According to r2SCAN+rVV10//rev-vdW-DF2, the bond scission of adsorbed Ru(CH₂CHCHCH₂) that gives Ru(CH₂CHCHCH)* and H* on ruthenium (101̄1) (remark: this method puts whole depositions too far uphill) has an energy change of the surface reaction, each species adsorbed on its own of -0.49 eV. At the r2SCAN on r2SCAN+rVV10 geometries level, the reaction Si-O + H2O → Si-OH + H-O of one molecule with one Si-O bond in vitreous Al₂SiO₅ (at one 1.61 Å bond picked for a low product, with the attacked Si bonded to 4 O, and the leaving O to 1 Si and 1 Al at an angle of 113° to the bond) (remark: barely checked against measurements; a learned potential made the glass; other bonds change too; probably about 0.2 eV too low, to judge by coupled cluster on molecules; the search is unsure in glasses with a metal; the highest of 2 saddles; includes the molecule's move from another atom, where it may react more easily; a higher saddle may lie on the way) shows an activation barrier ΔE‡ referenced to the molecule's most stable precursor state at the bond of 2.00 eV. At the HSE06-D3(BJ)//r2SCAN+rVV10 level, the reaction WF6 → WF5* + F* on amorphous Al₂O₃ with 7.2 OH/nm² (1.11 nm² cell) (remark: r2SCAN+rVV10 missed its lab check on barriers; a higher saddle may lie on the way; includes a surface proton's move; one patch of a glass that a learned potential made; other bonds change too; the saddle may be that of another motion; the slab has a lower form) shows a reaction barrier from the adsorbed state of 0.36 eV. At the r2SCAN+rVV10//rev-vdW-DF2 level, H loss from CH₂CH* to give CH₂C* and H* on the N-terminated (101̄1) facet of epsilon-TaN (remark: not checked against measurements) shows an energy change of the surface reaction, each species adsorbed on its own of -0.27 eV. According to r2SCAN + T-matrix, Cl on C's site in C (space group Fd-3m) (charge -1, 2 unpaired electrons) (remark: not checked against measurements; leaves out scattering by the defect's spin or reorientation) has a ν_res for phonon scattering of 9.3 THz. At the transition-state theory on r2SCAN+rVV10 level, the reaction Si-O + HCl → Si-Cl + H-O of one molecule with one Si-O bond in organosilicate glass (SiCOH) with CH2 as a quarter of its bridges (modelled as Si32C16O48H32) (at one 1.63 Å bond picked for a low transition state, with the attacked Si bonded to 2 O and 2 C, and the leaving O to 2 Si at an angle of 134° to the bond) (remark: not checked against measurements; the glass is a bond-switching model; the attacked bond doesn't fully break; no tunnelling or back reaction) shows a log10 of the attempt frequency in s⁻¹ at 900 °C, including the zero-point energy factor of 11.7. According to DD-PBE0 on HSE06 geometries, interstitial F next to interstitial H in alpha-quartz SiO2 (space group P3221) (charge +1, spin 1/2, about C1 symmetry, nucleus: O with 2 Si at 1.69 to 1.81 Å, with the most spin) (remark: HSE06, which gave the structure, may spread the hole too far) has an isotropic hyperfine parameter a for ¹⁷O of -67.0 MHz, a ¹⁷O anisotropic hfi parameter (A∥ − a)/2 of -134 MHz, a CQ(¹⁷O) of -13.5 MHz and a ∫(ρ↑ − ρ↓) dV over the atom's Voronoi cell of 0.847 electrons. At the HSE06-D3(BJ)//r2SCAN+rVV10 level, the reaction Mg* + 2 F* + NH3(g) → Mg vacancy + MgF2(NH3)(g) at a top Mg atom (originally bonded to 5 F) on MgF₂ surface with (110) orientation (1.58 nm² cell) (remark: not checked against measurements) shows an energy change of the overall reaction per etched atom of 4.70 eV. According to r²SCAN, a Si dangling bond (backed by three C) with N in place of the Si near the interface of Al2O3 on 4H-SiC(0001) (0.9 Å into the 4H-SiC from interface 1, the Si face, (0001), of 4H-SiC against Al2O3) (remark: one site in one model; shallow levels aren't counted) has a thermodynamically stable charge state with EF at the 4H-SiC valence band maximum of 1 e and a stable charge state at the CBM of 4H-SiC of -1 e. At the one-shot HSE06 on r2SCAN+rVV10 orbitals and geometries level, a freestanding HfO₂ membrane with (101) faces and 8 cation layers, derived from the polar oIII polymorph (Pca2_1) (polar axis c, with 4 H2O taken up on each face per 36 Å² cell) (remark: not checked against measurements) shows an energy of the parent bulk crystal relative to the bulk monoclinic (P21/c) phase of 71.9 meV per cation. According to optB88-vdW//rev-vdW-DF2, the C(CH₃)CH₂CH₂CHCH ring adsorbed on Rh(111) (remark: the same calculation in rev-vdW-DF2 missed its lab check) has a reaction energy of formation from gaseous CH₄ and gaseous H₂ of 4.06 eV. At the LAK + Boltzmann transport with a constant mean free path level, orthorhombic ScPtGe (space group Pnma) (r2SCAN structure, axes b < a < c) (remark: not checked against measurements) shows an orbital contribution to the transverse MR ratio (3-axis avg., B·λ = 100 T·nm) of 2.1 %, an orbital contribution to the transverse MR ratio (3-axis avg., B·λ = 1000 T·nm) of 43 %, a longitudinal orbital magnetoresistance Δρ/ρ at Bℓ = 100 T nm, averaged over three axes of 1.3 % and a longitudinal orbital magnetoresistance Δρ/ρ at Bℓ = 1000 T nm, averaged over three axes of 23 %. At the PBEsol (partly with r2SCAN force constants) + T-matrix and Boltzmann transport level, a tungsten-for-carbon substitution in 3C-silicon carbide (charge +2, W relaxed off the site, no free-carrier scattering, 1e20 defects/cm³) (remark: the same calculation in r2SCAN missed its lab check on dopants that give free carriers; the defect's scattering is probably a little low; may not be converged in the phonon mesh; from a small supercell, whose images affect the defect strongly) shows a κL (300 K, defect IFC perturbation only) of 216 W/(m·K). According to HSE06 on r2SCAN geometries, an O atom (bonded to 1 In and 2 Ga; 3.40 Å from the defect) at an O vacancy (charge 0; the missing O was bonded to 3 Ga; nearest metals Ga at 1.5 Å, Ga at 1.7 Å, Ga at 2.6 Å, Ga at 3.4 Å and Zn at 3.4 Å) in a-InGaZnO (In:Ga:Zn = 1:2:1) (remark: such values missed their lab check; a learned potential made the glass) has a ¹⁷O C_Q of 5.25 MHz. At the ωB97M(2)//PBE0-D3(BJ) level, the gas-phase reaction SnH3Et → SnH2 + C2H6 (remark: not checked against measurements) shows a single-step enthalpy barrier at 298 K of 230.2 kJ mol⁻¹. At the HSE06 on r2SCAN geometries level, an O atom (of a hydroxyl; neighbours Zn at 2.19 Å (which has 4 O), In at 2.20 Å (5 O), In at 2.28 Å (6 O); H at 0.971 Å; 0.97 Å from the defect) at an O vacancy holding two H (charge +2; as one H on metal and a hydroxyl; the missing O was bonded to 1 In and 2 Ga; nearest metals Ga at 1.7 Å, In at 2.2 Å, Ga at 2.5 Å, Zn at 3.0 Å and Ga at 3.5 Å) in amorphous InGaZnO4 of low density (5.53 g/cm³) (remark: such values missed their lab check; a learned potential made the glass) shows a ¹⁷O C_Q of -5.95 MHz and an asymmetry ηQ of the quadrupole coupling tensor of 0.86.